Calculated properties

| formula | space group | method | result |
|---|---|---|---|
| NbCuAl | Amm2 | r²SCAN | plasma energy 2.29 eV; square root of the mean-square Fermi velocity 2.47 ×10⁵ m/s; ρ·λ 27.3 ×10⁻¹⁶ Ω m²; lowest Drude plasma frequency 1.86 eV; largest intraband plasma frequency 2.89 eV; product of bulk resistivity and mean free path (ρ_0λ) along the optimal axis 19.7 ×10⁻¹⁶ Ω m² |
| Sr2Ag3Sn | Pmc21 | r²SCAN | plasma energy 2.72 eV; square root of the mean-square Fermi velocity 3.42 ×10⁵ m/s; ρ·λ 25.8 ×10⁻¹⁶ Ω m²; lowest Drude plasma frequency 2.03 eV; largest intraband plasma frequency 3.22 eV; product of bulk resistivity and mean free path (ρ_0λ) along the optimal axis 19.5 ×10⁻¹⁶ Ω m² |
| MnAu4Al | C2/m | r²SCAN | plasma energy 5.23 eV; square root of the mean-square Fermi velocity 8.34 ×10⁵ m/s; ρ·λ 15.8 ×10⁻¹⁶ Ω m²; lowest Drude plasma frequency 4.38 eV; largest intraband plasma frequency 5.65 eV; product of bulk resistivity and mean free path (ρ_0λ) along the optimal axis 13.8 ×10⁻¹⁶ Ω m² |
| Y3Ga11 | Immm | r²SCAN | plasma energy 4.57 eV; square root of the mean-square Fermi velocity 8.29 ×10⁵ m/s; ρ·λ 20.7 ×10⁻¹⁶ Ω m²; lowest Drude plasma frequency 4.36 eV; largest intraband plasma frequency 4.70 eV; product of bulk resistivity and mean free path (ρ_0λ) along the optimal axis 19.9 ×10⁻¹⁶ Ω m² |
| Sc2VFe3 | P63/mmc | r²SCAN | plasma energy 2.95 eV; square root of the mean-square Fermi velocity 2.58 ×10⁵ m/s; ρ·λ 17.1 ×10⁻¹⁶ Ω m²; lowest Drude plasma frequency 2.56 eV; largest intraband plasma frequency 3.59 eV; product of bulk resistivity and mean free path (ρ_0λ) along the optimal axis 11.9 ×10⁻¹⁶ Ω m² |
| Ti3Fe5P4 | Pm | r²SCAN | plasma energy 1.30 eV; square root of the mean-square Fermi velocity 1.37 ×10⁵ m/s; ρ·λ 42.7 ×10⁻¹⁶ Ω m²; lowest Drude plasma frequency 0.88 eV; largest intraband plasma frequency 1.63 eV; product of bulk resistivity and mean free path (ρ_0λ) along the optimal axis 29.7 ×10⁻¹⁶ Ω m² |
| CaLaCuGe3 | Fmmm | r²SCAN | plasma energy 3.15 eV; square root of the mean-square Fermi velocity 4.60 ×10⁵ m/s; ρ·λ 24.5 ×10⁻¹⁶ Ω m²; lowest Drude plasma frequency 2.15 eV; largest intraband plasma frequency 3.74 eV; product of bulk resistivity and mean free path (ρ_0λ) along the optimal axis 17.4 ×10⁻¹⁶ Ω m² |
| TiFe4Pt | F-43m | r²SCAN | plasma energy 2.99 eV; square root of the mean-square Fermi velocity 1.99 ×10⁵ m/s; ρ·λ 16.3 ×10⁻¹⁶ Ω m²; degree of transport spin polarisation 55 % |
| LaY2Au3 | P4/mmm | r²SCAN | plasma energy 4.94 eV; square root of the mean-square Fermi velocity 5.98 ×10⁵ m/s; ρ·λ 12.6 ×10⁻¹⁶ Ω m²; lowest Drude plasma frequency 3.68 eV; largest intraband plasma frequency 5.46 eV; product of bulk resistivity and mean free path (ρ_0λ) along the optimal axis 10.5 ×10⁻¹⁶ Ω m² |
| Pd12Zn3As | P4/mmm | r²SCAN | plasma energy 3.83 eV; square root of the mean-square Fermi velocity 3.08 ×10⁵ m/s; ρ·λ 12.6 ×10⁻¹⁶ Ω m²; lowest Drude plasma frequency 3.06 eV; largest intraband plasma frequency 4.16 eV; product of bulk resistivity and mean free path (ρ_0λ) along the optimal axis 10.6 ×10⁻¹⁶ Ω m² |
| Pt3AlSi5 | C2/c | r²SCAN | plasma energy 4.92 eV; square root of the mean-square Fermi velocity 10.1 ×10⁵ m/s; ρ·λ 21.4 ×10⁻¹⁶ Ω m²; lowest Drude plasma frequency 4.73 eV; largest intraband plasma frequency 5.02 eV; product of bulk resistivity and mean free path (ρ_0λ) along the optimal axis 20.7 ×10⁻¹⁶ Ω m² |
| LaRuAl11 | C2/m | r²SCAN | plasma energy 4.96 eV; square root of the mean-square Fermi velocity 6.58 ×10⁵ m/s; ρ·λ 14.4 ×10⁻¹⁶ Ω m²; lowest Drude plasma frequency 3.92 eV; largest intraband plasma frequency 5.70 eV; product of bulk resistivity and mean free path (ρ_0λ) along the optimal axis 11.1 ×10⁻¹⁶ Ω m² |
| FePt6Al | P4/mmm | r²SCAN | plasma energy 4.08 eV; square root of the mean-square Fermi velocity 3.73 ×10⁵ m/s; ρ·λ 11.8 ×10⁻¹⁶ Ω m²; lowest Drude plasma frequency 4.02 eV; largest intraband plasma frequency 4.10 eV; product of bulk resistivity and mean free path (ρ_0λ) along the optimal axis 11.5 ×10⁻¹⁶ Ω m² |
| LaAuH | P4/nmm | r²SCAN | plasma energy 3.86 eV; square root of the mean-square Fermi velocity 4.57 ×10⁵ m/s; ρ·λ 16.6 ×10⁻¹⁶ Ω m²; lowest Drude plasma frequency 3.85 eV; largest intraband plasma frequency 3.86 eV; product of bulk resistivity and mean free path (ρ_0λ) along the optimal axis 15.8 ×10⁻¹⁶ Ω m² |
| Ga2SnBi | P21/m | r²SCAN+rVV10 | plasma energy 7.64 eV; square root of the mean-square Fermi velocity 11.5 ×10⁵ m/s; ρ·λ 10.2 ×10⁻¹⁶ Ω m²; lowest Drude plasma frequency 7.14 eV; largest intraband plasma frequency 8.12 eV; product of bulk resistivity and mean free path (ρ_0λ) along the optimal axis 9.17 ×10⁻¹⁶ Ω m² |
| ScMg2Au3 | P-3m1 | r²SCAN | plasma energy 5.57 eV; square root of the mean-square Fermi velocity 7.30 ×10⁵ m/s; ρ·λ 12.3 ×10⁻¹⁶ Ω m²; lowest Drude plasma frequency 5.51 eV; largest intraband plasma frequency 5.60 eV; product of bulk resistivity and mean free path (ρ_0λ) along the optimal axis 12.2 ×10⁻¹⁶ Ω m² |
| TiIn | Pnma | r²SCAN | plasma energy 2.37 eV; square root of the mean-square Fermi velocity 2.85 ×10⁵ m/s; ρ·λ 26.7 ×10⁻¹⁶ Ω m²; lowest Drude plasma frequency 2.32 eV; largest intraband plasma frequency 2.40 eV; product of bulk resistivity and mean free path (ρ_0λ) along the optimal axis 25.8 ×10⁻¹⁶ Ω m² |
| CaFe2Al | Pmma | r²SCAN | plasma energy 3.85 eV; square root of the mean-square Fermi velocity 4.22 ×10⁵ m/s; ρ·λ 17.4 ×10⁻¹⁶ Ω m²; lowest Drude plasma frequency 3.37 eV; largest intraband plasma frequency 4.16 eV; product of bulk resistivity and mean free path (ρ_0λ) along the optimal axis 13.6 ×10⁻¹⁶ Ω m² |
| Co8Zn | I4/mmm | r²SCAN | plasma energy 6.18 eV; square root of the mean-square Fermi velocity 5.15 ×10⁵ m/s; ρ·λ 8.73 ×10⁻¹⁶ Ω m²; lowest Drude plasma frequency 6.12 eV; largest intraband plasma frequency 6.30 eV; product of bulk resistivity and mean free path (ρ_0λ) along the optimal axis 6.35 ×10⁻¹⁶ Ω m² |
| HfNb4Mo5 | P4/mmm | r²SCAN | plasma energy 6.85 eV; square root of the mean-square Fermi velocity 6.13 ×10⁵ m/s; ρ·λ 7.17 ×10⁻¹⁶ Ω m²; lowest Drude plasma frequency 5.88 eV; largest intraband plasma frequency 7.29 eV; product of bulk resistivity and mean free path (ρ_0λ) along the optimal axis 6.33 ×10⁻¹⁶ Ω m² |
| Ca2NiPtSn4 | Amm2 | r²SCAN | plasma energy 4.48 eV; square root of the mean-square Fermi velocity 7.38 ×10⁵ m/s; ρ·λ 18.8 ×10⁻¹⁶ Ω m²; lowest Drude plasma frequency 4.31 eV; largest intraband plasma frequency 4.80 eV; product of bulk resistivity and mean free path (ρ_0λ) along the optimal axis 15.2 ×10⁻¹⁶ Ω m² |
| CaLa2Pd3 | P4/mmm | r²SCAN | plasma energy 4.69 eV; square root of the mean-square Fermi velocity 6.07 ×10⁵ m/s; ρ·λ 14.4 ×10⁻¹⁶ Ω m²; lowest Drude plasma frequency 4.55 eV; largest intraband plasma frequency 4.76 eV; product of bulk resistivity and mean free path (ρ_0λ) along the optimal axis 14.0 ×10⁻¹⁶ Ω m² |
| MgNiRh4Al2 | P4/mmm | r²SCAN | plasma energy 4.21 eV; square root of the mean-square Fermi velocity 5.90 ×10⁵ m/s; ρ·λ 20.3 ×10⁻¹⁶ Ω m²; lowest Drude plasma frequency 4.00 eV; largest intraband plasma frequency 4.32 eV; product of bulk resistivity and mean free path (ρ_0λ) along the optimal axis 19.3 ×10⁻¹⁶ Ω m² |
| BaZnAl | Cmcm | r²SCAN+rVV10 | plasma energy 3.76 eV; square root of the mean-square Fermi velocity 5.78 ×10⁵ m/s; ρ·λ 21.0 ×10⁻¹⁶ Ω m²; lowest Drude plasma frequency 2.72 eV; largest intraband plasma frequency 4.23 eV; product of bulk resistivity and mean free path (ρ_0λ) along the optimal axis 17.7 ×10⁻¹⁶ Ω m² |
| MgTaTeO6 | P-31c | r²SCAN | plasma energy 0.33 eV; square root of the mean-square Fermi velocity 1.10 ×10⁵ m/s; ρ·λ 585 ×10⁻¹⁶ Ω m²; lowest Drude plasma frequency 0.10 eV; largest intraband plasma frequency 0.40 eV; product of bulk resistivity and mean free path (ρ_0λ) along the optimal axis 405 ×10⁻¹⁶ Ω m² |
| SrPd2As2 | P4/mmm | r²SCAN | plasma energy 4.49 eV; square root of the mean-square Fermi velocity 7.80 ×10⁵ m/s; ρ·λ 19.9 ×10⁻¹⁶ Ω m²; lowest Drude plasma frequency 4.01 eV; largest intraband plasma frequency 4.72 eV; product of bulk resistivity and mean free path (ρ_0λ) along the optimal axis 18.4 ×10⁻¹⁶ Ω m² |
| NiSbAs | Pmn21 | r²SCAN | plasma energy 4.34 eV; square root of the mean-square Fermi velocity 5.56 ×10⁵ m/s; ρ·λ 15.8 ×10⁻¹⁶ Ω m²; lowest Drude plasma frequency 3.93 eV; largest intraband plasma frequency 4.89 eV; product of bulk resistivity and mean free path (ρ_0λ) along the optimal axis 13.6 ×10⁻¹⁶ Ω m² |
| La2Cr2C2N | C2/m | r²SCAN | plasma energy 2.51 eV; square root of the mean-square Fermi velocity 2.57 ×10⁵ m/s; ρ·λ 21.7 ×10⁻¹⁶ Ω m²; lowest Drude plasma frequency 1.59 eV; largest intraband plasma frequency 3.53 eV; product of bulk resistivity and mean free path (ρ_0λ) along the optimal axis 11.6 ×10⁻¹⁶ Ω m² |
| Mg2Ni3IrSi4 | P-4m2 | r²SCAN | plasma energy 4.77 eV; square root of the mean-square Fermi velocity 6.35 ×10⁵ m/s; ρ·λ 14.3 ×10⁻¹⁶ Ω m²; lowest Drude plasma frequency 3.36 eV; largest intraband plasma frequency 5.34 eV; product of bulk resistivity and mean free path (ρ_0λ) along the optimal axis 11.3 ×10⁻¹⁶ Ω m² |
| TaPd6Cu | P4/mmm | r²SCAN | plasma energy 4.33 eV; square root of the mean-square Fermi velocity 3.94 ×10⁵ m/s; ρ·λ 11.8 ×10⁻¹⁶ Ω m²; lowest Drude plasma frequency 3.27 eV; largest intraband plasma frequency 4.77 eV; product of bulk resistivity and mean free path (ρ_0λ) along the optimal axis 10.5 ×10⁻¹⁶ Ω m² |
| Y2MnSn2 | C2/m | r²SCAN | plasma energy 1.36 eV; square root of the mean-square Fermi velocity 2.43 ×10⁵ m/s; ρ·λ 73.3 ×10⁻¹⁶ Ω m²; lowest Drude plasma frequency 1.11 eV; largest intraband plasma frequency 1.66 eV; product of bulk resistivity and mean free path (ρ_0λ) along the optimal axis 50.6 ×10⁻¹⁶ Ω m² |
| Y3CuGa2Al3 | P-62m | r²SCAN | plasma energy 3.30 eV; square root of the mean-square Fermi velocity 4.19 ×10⁵ m/s; ρ·λ 19.9 ×10⁻¹⁶ Ω m²; lowest Drude plasma frequency 2.79 eV; largest intraband plasma frequency 3.52 eV; product of bulk resistivity and mean free path (ρ_0λ) along the optimal axis 17.5 ×10⁻¹⁶ Ω m² |